1. AgVF8 [#2]: r2SCAN+U total magnetic moment per atom 0.0 μB per atom
2. LaZnGeH [P4/nmm]: GGA-PBE total magnetic moment per atom 0.0 μB per atom
3. Bi [P-3m1]: r²SCAN total magnetic moment per atom 0.0 μB per atom
4. KHgF2 [#139]: r²SCAN total magnetic moment per atom 0.0 μB per atom
5. VFeRu2 [#225]: GGA-PBE total magnetic moment per atom 1.1 μB per atom
6. CoPt2O6 [#162]: r²SCAN total magnetic moment per atom 0.0 μB per atom
7. PbICl [Pnma]: HSEsol total magnetic moment per atom 0.0 μB per atom
8. InAlN2 [#26]: r²SCAN total magnetic moment per atom 0.0 μB per atom
9. VReB [Ima2]: r²SCAN total magnetic moment per atom 0.0 μB per atom
10. Cs2MgSiO4 [#36]: GGA-PBE total magnetic moment per atom 0.0 μB per atom
11. Li5V3O8 [#19]: r2SCAN+U total magnetic moment per atom 0.0 μB per atom
12. antimony selenoiodide [#156]: r2SCAN+rVV10 total magnetic moment per atom 0.0 μB per atom
13. Ba2PaMoO6 [Fm-3m]: r2SCAN+U total magnetic moment per atom 0.0 μB per atom
14. Ce2Pt8Zn9 [#166]: GGA-PBE total magnetic moment per atom 0.0 μB per atom
15. CdV2(P2O7)2 [#2]: r2SCAN+U (remark: the magnetic order is undecided) total magnetic moment per atom 0.2 μB per atom
16. TlTh2Te6 [#38]: r2SCAN+rVV10 total magnetic moment per atom 0.0 μB per atom